First-principles data

HSE run on wurtzite aluminum nitride, vacancy–Si complex (Va_Al–Si_Al), charge 0, spin 1, about C1 symmetry, nucleus: Al with 4 N at 1.87 to 1.90 Å, 1.87 Å from the atom with the most spin finished: ²⁷Al CQ = 3.06 MHz, ηQ = 0.65, Voronoi atomic spin population ρ = 0.000 electrons, PAW-sphere s spin population of the atom = -0.003 electrons, local p-channel spin population (PAW-sphere projection) = -0.005 electrons, d-projected spin magnetization within the atom's PAW sphere = 0.004 electrons
HSE run on alpha-aluminum oxide in R-3c, rhombohedral, Mo atom occupying an Al lattice site (Mo_Al), charge +1, spin 1, about C1 symmetry, nucleus: Al with 6 O at 1.85 to 1.97 Å, 3.29 Å from the atom with the most spin finished: ²⁷Al CQ = 2.14 MHz, ηQ = 0.35, Voronoi atomic spin population ρ = 0.004 electrons, PAW-sphere s spin population of the atom = 0.002 electrons, local p-channel spin population (PAW-sphere projection) = 0.002 electrons, d-projected spin magnetization within the atom's PAW sphere = 0.001 electrons